Simulation summary

1. Zn2PbK2S4 (C2/m, #12): HSE06 ΔHf -0.96 eV atom⁻¹
2. MnRbTe2 (I-4m2, #119): PET-OMat-S (machine-learned potential) ΔHf -0.49 eV atom⁻¹
3. Ir3Ag3Co2 (Amm2, #38): HSE06 net magnetization 0.94 Bohr magnetons per atom
4. AgPt7 (Fm-3m, #225): MACE-MPA-0 (machine-learned potential) bulk modulus K 227 GPa
5. Pb2CaNAs (P4/mmm): LDA ΔHf -0.30 eV atom⁻¹
6. ZrAuPO5 (C2/c, #15): PBEsol ΔHf -2.22 eV atom⁻¹
7. Mo5Nb2 (I4/mmm, #139), -0.8% [110] uniaxial strain: HSE06 D(E) averaged from about 0.2 eV below to about 0.2 eV above EF 0.398 states/eV per atom
8. AlWO4 (Cmmm, #65), -0.75% [010] uniaxial strain: r2SCAN+SOC calculated VBM–CBM gap 0.00 eV
9. MnCuTl2Cl6 (C2/m, #12), up-up-down magnetic order: HSE12 (remark: doubtful) calculated VBM–CBM gap 0.87 eV
10. SrGeSb2O8 (C2/m, #12): PBEsol (remark: without LO-TO splitting) highest-frequency Γ mode without LO–TO splitting 804 1/cm
11. Mg2Si (Fm-3m): TM ΔHf -0.15 eV atom⁻¹ [measured: formation enthalpy -63.59 kJ/mol (cubic)]
12. AlNiSc2O6 (R3, #146): PBEsol+SOC calculated VBM–CBM gap 0.00 eV
13. TiCdN2 (I-42d, #122), in the ZnTiN2 lattice: HSE06 calculated VBM–CBM gap 2.56 eV
14. TaMo3SSe7 (Pm): PET-OMAD-S (machine-learned potential) (remark: doubtful: it includes the strain energy of another functional's geometry) ΔHf -0.78 eV atom⁻¹
15. Al2Ga3N3As2 (C2), +3% biaxial strain in the (001) plane, other dimensions held: PBEsol strain energy Es 22.74 meV per atom, mean in-plane stress (negative in compression) 7.850 GPa
16. Pt7V (Fm-3m, #225), 2 GPa: optPBE-vdW D(E) averaged from about 0.2 eV below to about 0.2 eV above EF 1.502 states/eV per atom, near-EF spin polarization 28.19 %, largest on-site spin moment 1.525 Bohr magnetons